DFT results

formula & space group & theory & result & experiment \\
\hline
Os2Pt2Ag & P-3m1, No. 164 & BEEF-vdW & ρ 18.61 g/cm^3; total density of states (TDOS) at E_F 0.91 per eV per atom & - \\
Sc5C2O3 & I4/mmm & r2SCAN & ρ 4.21 g/cm^3; signed distance to the hull of all other phases (positive above) 22 meV atom⁻¹; cohesive energy of the solid 6.73 eV atom⁻¹; total density of states (TDOS) at E_F 0.19 per eV per atom & - \\
CeNiSn & Pnma, No. 62 & r2SCAN & ρ 8.13 g/cm^3; signed distance to the hull of all other phases (positive above) 27 meV atom⁻¹; cohesive energy of the solid 4.59 eV atom⁻¹; total density of states (TDOS) at E_F 1.07 per eV per atom & - \\
Th5O8Te2 & I4/mmm, No. 139 & r²SCAN+rVV10 & ρ 9.47 g/cm^3; signed distance to the hull of all other phases (positive above) 7 meV atom⁻¹; cohesive energy of the solid 7.69 eV atom⁻¹ & - \\
Na3TaCl2F6 & P21 & r²SCAN+rVV10 & ρ 3.54 g/cm^3; signed distance to the hull of all other phases (positive above) 39 meV atom⁻¹; cohesive energy of the solid 4.64 eV atom⁻¹ & - \\
SrTaF7 & P21, No. 4 & r2SCAN & ρ 4.60 g/cm^3; cohesive energy of the solid 5.54 eV atom⁻¹ & - \\
BaLaCu2O6 & P4/mmm, No. 123 & r2SCAN & ρ 7.05 g/cm^3; cohesive energy of the solid 4.98 eV atom⁻¹; total density of states (TDOS) at E_F 0.256 per eV per atom & - \\
BaSn2IF5 & Pmma, No. 51 & r²SCAN+rVV10 & ρ 5.53 g/cm^3; signed distance to the hull of all other phases (positive above) -20 meV atom⁻¹; cohesive energy of the solid 4.45 eV atom⁻¹ & - \\
MnBr2 & P-3m1, No. 164 & r²SCAN+rVV10 & ρ 4.49 g/cm^3; cohesive energy of the solid 3.36 eV atom⁻¹ & density = 4.39 g/cm³ (hexagonal), cohesive energy = 209.4 kcal/mol (CdI2 type) \\
TlPbErO3 & Pnma, No. 62 & PBEsol & ρ 9.92 g/cm^3 & - \\
Ba2PI & R-3m & r²SCAN+rVV10 & ρ 4.50 g/cm^3; signed distance to the hull of all other phases (positive above) -84 meV atom⁻¹; cohesive energy of the solid 4.07 eV atom⁻¹ & density = 4.48 g/cm³ (anti-α-NaFeO2 type) \\
RbInO2 & R-3m & r2SCAN & ρ 6.22 g/cm^3; signed distance to the hull of all other phases (positive above) -53 meV atom⁻¹; cohesive energy of the solid 3.94 eV atom⁻¹ & - \\
LiMgI3 & P-31m, No. 162 & r²SCAN+rVV10 & ρ 4.04 g/cm^3; signed distance to the hull of all other phases (positive above) 69 meV atom⁻¹; cohesive energy of the solid 2.77 eV atom⁻¹ & - \\
Ba2AlTaO6 & Fm-3m, No. 225 & r2SCAN & ρ 7.58 g/cm^3; signed distance to the hull of all other phases (positive above) 0 meV atom⁻¹; cohesive energy of the solid 6.55 eV atom⁻¹ & - \\
K3SbSe4 & R3c & r²SCAN+rVV10 & ρ 3.66 g/cm^3; signed distance to the hull of all other phases (positive above) -30 meV atom⁻¹; cohesive energy of the solid 3.07 eV atom⁻¹ & - \\
ErOs2 & Fd-3m, No. 227 & r2SCAN & ρ 17.25 g/cm^3; total density of states (TDOS) at E_F 1.01 per eV per atom & - \\